Calculated properties

When an isolated pair of neutral O and Ca atoms (lowest electronic state found, relative to the separate atoms) is calculated with scalar-relativistic Hartree-Fock (remark: not checked against measurements), the interaction energy at a separation of 0.8 Å is 75.93 eV, the interaction energy at a separation of 0.9 Å is 44.61 eV, the interaction energy at a separation of 1 Å is 27.35 eV, the interaction energy at a separation of 1.1 Å is 17.12 eV, the interaction energy at a separation of 1.2 Å is 10.72 eV and the interaction energy at a separation of 1.3 Å is 6.469 eV.

We ran scalar-relativistic CCSD(T) on an isolated pair of neutral Ne and Ta atoms (lowest electronic state found, relative to the separate atoms) (remark: not checked against measurements) and found that its interaction energy at a separation of 0.25 Å is 6975.6 eV, its interaction energy at a separation of 0.3 Å is 4488.5 eV, its interaction energy at a separation of 0.35 Å is 2972.1 eV, its interaction energy at a separation of 0.4 Å is 2046.6 eV, its interaction energy at a separation of 0.45 Å is 1456.4 eV and its interaction energy at a separation of 0.5 Å is 1058.8 eV.

We ran scalar-relativistic LDA on an isolated neutral Rb–Ba atom pair (lowest potential curve found, separated-atom asymptote set to zero) (remark: not checked against measurements) and found that its interaction energy at a separation of 0.35 Å is 8029.3 eV, its interaction energy at a separation of 0.4 Å is 5492.3 eV, its interaction energy at a separation of 0.45 Å is 3912.5 eV, its interaction energy at a separation of 0.5 Å is 2894.4 eV, its interaction energy at a separation of 0.6 Å is 1685.1 eV and its interaction energy at a separation of 0.7 Å is 996.8 eV.

When an isolated neutral Ta–Tl atom pair (lowest potential curve found, separated-atom asymptote set to zero) is calculated with scalar-relativistic MP2 (remark: not checked against measurements; lacks spin-orbit coupling, which matters here), the interaction energy at a separation of 1.2 Å is 136.4 eV, the interaction energy at a separation of 1.3 Å is 89.74 eV, the interaction energy at a separation of 1.4 Å is 59.52 eV, the interaction energy at a separation of 1.5 Å is 39.61 eV, the interaction energy at a separation of 1.6 Å is 26.41 eV and the interaction energy at a separation of 1.8 Å is 10.69 eV.

We ran scalar-relativistic PBE0 on an isolated neutral F–Re atom pair (lowest potential curve found, separated-atom asymptote set to zero) (remark: not checked against measurements) and found that its interaction energy at a separation of 0.2 Å is 10503.4 eV, its interaction energy at a separation of 0.25 Å is 6454.7 eV, its interaction energy at a separation of 0.3 Å is 4164.2 eV, its interaction energy at a separation of 0.35 Å is 2765.5 eV, its interaction energy at a separation of 0.4 Å is 1905.7 eV and its interaction energy at a separation of 0.45 Å is 1355.3 eV.

When an isolated pair of neutral Ne and Rh atoms (lowest electronic state found, relative to the separate atoms) is calculated with scalar-relativistic ωB97M-V (remark: not checked against measurements), the interaction energy at a separation of 0.5 Å is 891.4 eV, the interaction energy at a separation of 0.6 Å is 486.6 eV, the interaction energy at a separation of 0.7 Å is 282.6 eV, the interaction energy at a separation of 0.8 Å is 173.5 eV, the interaction energy at a separation of 0.9 Å is 110.1 eV and the interaction energy at a separation of 1 Å is 70.60 eV.

We ran scalar-relativistic ωB97M-V on an isolated neutral B–Cr atom pair (lowest potential curve found, separated-atom asymptote set to zero) (remark: not checked against measurements) and found that its interaction energy at a separation of 0.35 Å is 743.2 eV, its interaction energy at a separation of 0.4 Å is 532.3 eV, its interaction energy at a separation of 0.45 Å is 393.6 eV, its interaction energy at a separation of 0.5 Å is 296.1 eV, its interaction energy at a separation of 0.6 Å is 167.7 eV and its interaction energy at a separation of 0.7 Å is 93.44 eV.

We ran scalar-relativistic ωB97M-V on an isolated neutral K–Kr atom pair (lowest potential curve found, separated-atom asymptote set to zero) (remark: not checked against measurements) and found that its interaction energy at a separation of 0.6 Å is 733.2 eV, its interaction energy at a separation of 0.7 Å is 460.8 eV, its interaction energy at a separation of 0.8 Å is 305.7 eV, its interaction energy at a separation of 0.9 Å is 206.9 eV, its interaction energy at a separation of 1 Å is 140.7 eV and its interaction energy at a separation of 1.1 Å is 97.40 eV.

When an isolated neutral Ga–Ta atom pair (lowest potential curve found, separated-atom asymptote set to zero) is calculated with scalar-relativistic r²SCAN (remark: not checked against measurements; lacks spin-orbit coupling, which matters here), the interaction energy at a separation of 1.6 Å is 10.90 eV, the interaction energy at a separation of 1.8 Å is 3.702 eV, the interaction energy at a separation of 2 Å is 0.308 eV, the interaction energy at a separation of 2.2 Å is -1.357 eV and the interaction energy at a separation of 2.4 Å is -1.963 eV.

We ran scalar-relativistic r²SCAN on an isolated pair of neutral F and As atoms (lowest electronic state found, relative to the separate atoms) (remark: not checked against measurements) and found that its interaction energy at a separation of 1 Å is 37.51 eV, its interaction energy at a separation of 1.1 Å is 19.00 eV, its interaction energy at a separation of 1.2 Å is 8.287 eV, its interaction energy at a separation of 1.3 Å is 2.162 eV, its interaction energy at a separation of 1.4 Å is -1.265 eV and its interaction energy at a separation of 1.5 Å is -3.097 eV.

When an isolated neutral Li–N atom pair (lowest potential curve found, separated-atom asymptote set to zero) is calculated with scalar-relativistic ωB97M-V (remark: not checked against measurements), the interaction energy at a separation of 1.2 Å is 1.860 eV, the interaction energy at a separation of 1.3 Å is 0.289 eV, the interaction energy at a separation of 1.4 Å is -0.668 eV and the interaction energy at a separation of 1.5 Å is -1.212 eV.

When an isolated neutral Cd–Re atom pair (lowest potential curve found, separated-atom asymptote set to zero) is calculated with scalar-relativistic PBE0 (remark: not checked against measurements), the interaction energy at a separation of 0.4 Å is 8010.5 eV, the interaction energy at a separation of 0.45 Å is 5531.7 eV, the interaction energy at a separation of 0.5 Å is 3928.4 eV, the interaction energy at a separation of 0.6 Å is 2136.8 eV, the interaction energy at a separation of 0.7 Å is 1224.7 eV and the interaction energy at a separation of 0.8 Å is 716.5 eV.

We ran scalar-relativistic ωB97M-V on an isolated neutral Ti–Sn atom pair (lowest potential curve found, separated-atom asymptote set to zero) (remark: not checked against measurements) and found that its interaction energy at a separation of 0.25 Å is 11222.9 eV, its interaction energy at a separation of 0.3 Å is 7271.3 eV, its interaction energy at a separation of 0.35 Å is 4898.9 eV, its interaction energy at a separation of 0.4 Å is 3432.8 eV, its interaction energy at a separation of 0.45 Å is 2486.2 eV and its interaction energy at a separation of 0.5 Å is 1853.0 eV.

We ran scalar-relativistic r²SCAN on an isolated neutral Mn–Bi atom pair (lowest potential curve found, separated-atom asymptote set to zero) (remark: not checked against measurements) and found that its interaction energy at a separation of 0.8 Å is 485.3 eV and its interaction energy at a separation of 0.9 Å is 305.1 eV.

When an isolated neutral O–Ga atom pair (lowest potential curve found, separated-atom asymptote set to zero) is calculated with scalar-relativistic ωB97M-V (remark: not checked against measurements), the interaction energy at a separation of 0.4 Å is 955.9 eV, the interaction energy at a separation of 0.45 Å is 671.6 eV, the interaction energy at a separation of 0.5 Å is 483.3 eV, the interaction energy at a separation of 0.6 Å is 266.7 eV, the interaction energy at a separation of 0.7 Å is 156.8 eV and the interaction energy at a separation of 0.8 Å is 94.76 eV.

When an isolated neutral Nb–Te atom pair (lowest potential curve found, separated-atom asymptote set to zero) is calculated with scalar-relativistic r²SCAN (remark: not checked against measurements), the interaction energy at a separation of 2.4 Å is -3.759 eV.

When an isolated pair of neutral He and I atoms (lowest electronic state found, relative to the separate atoms) is calculated with scalar-relativistic PBE0 (remark: not checked against measurements), the interaction energy at a separation of 0.8 Å is 62.65 eV, the interaction energy at a separation of 0.9 Å is 40.19 eV, the interaction energy at a separation of 1 Å is 26.48 eV, the interaction energy at a separation of 1.1 Å is 17.97 eV, the interaction energy at a separation of 1.2 Å is 12.49 eV and the interaction energy at a separation of 1.3 Å is 8.835 eV.

We ran scalar-relativistic LDA on an isolated neutral Mo–Tc atom pair (lowest potential curve found, separated-atom asymptote set to zero) (remark: not checked against measurements) and found that its interaction energy at a separation of 1.3 Å is 29.91 eV, its interaction energy at a separation of 1.4 Å is 13.79 eV, its interaction energy at a separation of 1.5 Å is 4.123 eV, its interaction energy at a separation of 1.6 Å is -1.454 eV, its interaction energy at a separation of 1.8 Å is -5.826 eV and its interaction energy at a separation of 2 Å is -6.042 eV.

We ran scalar-relativistic PBE0 on an isolated neutral Ta–Os atom pair (lowest potential curve found, separated-atom asymptote set to zero) (remark: not checked against measurements) and found that its interaction energy at a separation of 1 Å is 268.3 eV.

When an isolated neutral Ti–Hf atom pair (lowest potential curve found, separated-atom asymptote set to zero) is calculated with scalar-relativistic PBE0 (remark: not checked against measurements; lacks spin-orbit coupling, which matters here), the interaction energy at a separation of 1.6 Å is 4.982 eV, the interaction energy at a separation of 1.8 Å is 0.238 eV and the interaction energy at a separation of 2 Å is -1.148 eV.

When an isolated neutral Rh–Cs atom pair (lowest potential curve found, separated-atom asymptote set to zero) is calculated with scalar-relativistic ωB97M-V (remark: not checked against measurements), the interaction energy at a separation of 0.35 Å is 9123.5 eV, the interaction energy at a separation of 0.4 Å is 6321.1 eV, the interaction energy at a separation of 0.45 Å is 4573.9 eV, the interaction energy at a separation of 0.5 Å is 3393.7 eV, the interaction energy at a separation of 0.6 Å is 1923.9 eV and the interaction energy at a separation of 0.7 Å is 1114.6 eV.

We ran scalar-relativistic LDA on an isolated neutral He–Xe atom pair (lowest potential curve found, separated-atom asymptote set to zero) (remark: the same calculation in r2SCAN missed its lab check on noble gases' repulsion below 80 eV) and found that its interaction energy at a separation of 2.4 Å is 0.289 eV, its interaction energy at a separation of 2.6 Å is 0.113 eV, its interaction energy at a separation of 2.8 Å is 0.032 eV, its interaction energy at a separation of 3 Å is -0.001 eV and its interaction energy at a separation of 3.25 Å is -0.013 eV.

When a single gas-phase pair of neutral Si atoms (lowest potential curve found, separated-atom asymptote set to zero) is calculated with scalar-relativistic ωB97M-V (remark: not checked against measurements), the interaction energy at a separation of 0.4 Å is 957.3 eV, the interaction energy at a separation of 0.45 Å is 741.8 eV, the interaction energy at a separation of 0.5 Å is 552.0 eV, the interaction energy at a separation of 0.6 Å is 310.1 eV, the interaction energy at a separation of 0.7 Å is 184.4 eV and the interaction energy at a separation of 0.8 Å is 115.8 eV.

We ran scalar-relativistic LDA on an isolated pair of neutral Ne and Zn atoms (lowest electronic state found, relative to the separate atoms) (remark: not checked against measurements) and found that its interaction energy at a separation of 0.45 Å is 802.9 eV, its interaction energy at a separation of 0.5 Å is 586.4 eV, its interaction energy at a separation of 0.6 Å is 333.8 eV, its interaction energy at a separation of 0.7 Å is 202.5 eV, its interaction energy at a separation of 0.8 Å is 126.2 eV and its interaction energy at a separation of 0.9 Å is 76.83 eV.